Q: What does BEEF-vdW give for a (100) film of HfAu4Ga (about 7 Å thick ({110} on the underlying tetragonal axes), with Ag for the outermost Au)?
A: The density of states within about 0.2 eV of the Fermi level is 0.545 states/eV per atom.

Q: What does CHGNet 0.3.0 (machine-learned potential) give for the (001) surface of Ti2Nb3N5 in C2/m (19.4 Å film)?
A: The surface energy is 0.8 J/m².

Q: What does r2SCAN give for a neutral lanthanum-on-zinc antisite defect in LaNi4Zn2 in I4/mmm (supercell size: 28 atoms)?
A: The density of states within about 0.4 eV of the Fermi level is 0.755 states/eV per atom.

Q: What does PBEsol give for the (11-20) HfCuZn surface in P-6m2 (12.8-Å-thick slab)?
A: The surface energy is 2.0 J/m².

Q: What does PET-OMat-S (machine-learned potential) give for a neutral ruthenium-on-magnesium antisite defect in MgTaRuCo in F-43m (32-atom supercell, referenced to the pure elements)?
A: The defect formation energy is 1.5 eV.

Task: estimate the HSE12 result for a neutral interstitial lithium atom in FePO4 in P-1 (supercell size: 36 atoms).
Answer: computed widest gap near the Fermi level 1.733 eV, computed gap between filled and empty levels 0.847 eV, net spin moment of the cell 1 μB and largest spin moment on one atom 4.182 μB

Q: What does HSE06 give for Sr2SbSnP in P21/m?
A: The lattice constant a is 7.105 Å, the lattice constant b is 4.441 Å, the lattice constant c is 11.12 Å, the density is 4.418 g/cm³, the mean distance to the nearest neighbour is 2.815 Å and the β of the conventional cell is 106.8 °.

Task: estimate the PBEsol result for a neutral oxygen vacancy (next to 4 Li and 2 Np) in Li4NpO5 in I4/m (supercell size: 30 atoms).
Answer: net spin moment of the cell 5 μB and largest spin moment on one atom 1.347 μB

Q: What does PBEsol give for NbMnCoGa in F-43m?
A: The energy of formation is -0.3 eV per atom.

Task: estimate the PBEsol result for a neutral Ni vacancy in RhCo5Ni2 in Pmmn (32-atom cell, from the pure elements).
Answer: defect formation energy 2.0 eV

Q: What does r2SCAN give for Y2Pd6B in R-3m?
A: The volume is 16 Å³ per atom.

Task: estimate the HSE06 result for the (110) RhInBi surface in F-43m (6.8-Å-thick slab) (remark: doubtful: it includes the strain energy of another functional's geometry).
Answer: surface energy 0.8 J/m²

Task: estimate the HISS result for a molybdenum-on-chromium substitution in KLiCrO4 in I-4 (sublattice concentration 1/4).
Answer: computed widest gap near the Fermi level 5.497 eV and computed gap between filled and empty levels 5.497 eV

Task: estimate the r2SCAN result for a tellurium-on-iodine substitution (site 3 of 3) in Ba4PI5 in P-1 (sublattice concentration 1/15) (remark: doubtful: the cells may differ in a second way, such as a distortion that only some of them made, so their differences needn't come from the stated change).
Answer: mean distance from the doped site to its 3 nearest neighbours 3.336 Å and change in volume per atom -3.434 %

Task: estimate the HSE06 result for HfTi2Sb in Cmcm.
Answer: density of states within about 0.2 eV of the Fermi level 0.576 states/eV per atom

Q: What does PBEsol give for a neutral native copper interstitial in FrCu3S2 in P-3m1 (36-atom supercell, referenced to the pure elements) (remark: doubtful)?
A: The defect formation energy is 2.1 eV.

Q: What does LDA give for a zinc-on-gold substitution in AuSb2S2 in P-1 (sublattice concentration 1/6) (remark: doubtful: it includes the strain energy of another functional's geometry)?
A: The substitution energy is 0.3 eV.

Task: estimate the MACE-MPA-0 (machine-learned potential) result for Ru3PtCu2Al2 in Fmmm.
Answer: bulk modulus 212 GPa

Task: estimate the rMS-RPBEl result for the (100) surface of Hg2SiS4 in I-42m (8.7 Å film).
Answer: electron affinity 4.1 eV

Q: What does PBEsol give for the (100) surface of MgHg4SeTe4 in Imm2 (4.6 Å film)?
A: The electron affinity is 3.8 eV.

Task: estimate the r2SCAN result for Ni2AuSe3 in P-3m1.
Answer: density of states within about 0.4 eV of the Fermi level 0.336 states/eV per atom

Q: What does PET-OMat-S (machine-learned potential) give for InAl2NAs2 in P3m1?
A: The bulk modulus is 75 GPa.

Task: estimate the HSE06 result for a neutral native selenium interstitial in PdNi5Se8 in I-4m2 (supercell size: 28 atoms).
Answer: density of states within about 0.4 eV of the Fermi level 0.391 states/eV per atom

Task: estimate the r2SCAN result for CaCu3Si4O12 in Im-3.
Answer: volume 8 Å³ per atom